Crystal & Symmetry & Method & Remark & ΔE$_f$ [eV/atom] & measured \\
\hline
CdZn$_2$S$_2$Se & Imm2, No. 44 & DFT (PBEsol) & - & -0.69 & - \\
Ca$_2$ZrSnO$_6$ & I4/m, No. 87 & DFT (PBE) & - & -2.72 & - \\
Ti$_4$STe$_7$ & P3m1, No. 156 & rev-vdW-DF2 & - & -0.69 & - \\
Ga2CuIn & P4/mmm & TPSS & doubtful: it includes the strain energy of another functional's geometry & 0.10 & - \\
hexagonal barium titanium sulfide & P6$_3$/mmc, No. 194 & WC & - & -1.90 & - \\
TlGaTe$_2$ (thallium gallium telluride) & P$\bar{6}$m2, No. 187 & PBE+D3(BJ) & - & -0.13 & - \\
HfTi$_3$Si$_8$ & Amm2, No. 38 & optB88-vdW & doubtful: it includes the strain energy of another functional's geometry & -0.44 & - \\
InGaSeTe & P3m1, No. 156 & PET-OMat-S (machine-learned potential) & doubtful: it includes the strain energy of another functional's geometry & -0.41 & - \\
SiGeO$_4$ & P$\bar{4}$2$_1$m, No. 113 & MACE-MPA-0 (machine-learned potential) & - & -2.27 & - \\
WSn$_2$ & P6$_4$22, No. 181 & DFT (PBEsol) & - & 0.42 & - \\
Sn$_4$SSe$_3$ & Pm, No. 6 & rev-vdW-DF2 & - & -0.50 & - \\
Ni8GeSi3 & Pm & r2SCAN meta-GGA & doubtful: it includes the strain energy of another functional's geometry & -0.46 & - \\
La$_2$RuMnO$_6$ & Fm$\bar{3}$m, No. 225 & DFT (PBE) & doubtful: it includes the strain energy of another functional's geometry & -2.20 & - \\
InBP$_2$ & P$\bar{4}$m2, No. 115 & PET-MAD-S 1.6 (machine-learned potential) & - & -0.04 & - \\
Sn$_2$SSe$_2$Te & P3m1, No. 156 & PBE+D3(BJ) & - & -0.18 & - \\
TmMn$_4$C$_4$ & P4$_2$/nmc, No. 137 & DFT (PBE) & - & 0.07 & - \\
Sc$_2$Ni$_2$Sn & P4/mbm, No. 127 & SevenNet-0 (machine-learned potential) & - & -0.65 & - \\
MgPb$_3$ZnTe$_5$ & Cm, No. 8 & DFT (PBEsol) & - & -0.39 & - \\
Na2BaSi4 & Ima2 & r2SCAN+D4 & - & -0.22 & - \\
Al2TaVO8 & Cm & r2SCAN+rVV10 & doubtful: it includes the strain energy of another functional's geometry & -3.05 & - \\
RuCoNiGe$_6$ & P3m1, No. 156 & DFT (PBE) & - & -0.12 & - \\
WMo$_3$O$_{12}$ & Pm, No. 6 & DFT-LDA & doubtful: it includes the strain energy of another functional's geometry & -2.24 & - \\
Sn2GeSiO8 & C2/m & DFT (PBE) & - & -1.79 & - \\
InNa7O4 & Cmmm & SevenNet-l3i5 (machine-learned potential) & - & -0.99 & - \\
LaNi$_2$ZnSi & I4mm, No. 107 & RPBE & doubtful: it includes the strain energy of another functional's geometry & -0.49 & - \\
In$_4$AlP$_4$Bi & Cm, No. 8 & TPSS & doubtful: it includes the strain energy of another functional's geometry & -0.16 & - \\
SrSnS$_2$ & P2$_1$/c, No. 14 & PBE+D3 & doubtful: it includes the strain energy of another functional's geometry & -1.40 & - \\
SrHfO3 & Imma & DFT (PBE) & - & -3.33 & SrHfO3 (Pnma): formation enthalpy -426.26 kcal/mol, or -3.6969 eV/atom (298 K) \\
Sr2ScTaO6 & C2/m & SevenNet-0+D3(BJ) (machine-learned potential) & - & -3.34 & - \\
Bi2ScAlO6 & P4/mmm & WC & doubtful: it includes the strain energy of another functional's geometry & -2.27 & - \\
K$_2$MnSe$_2$O$_7$ & P$\bar{4}$2$_1$m, No. 113 & PBE+U & - & -1.61 & - \\
ScTaP$_2$ & P3m1, No. 156 & PET-MAD-S 1.6 (machine-learned potential) & - & -1.19 & - \\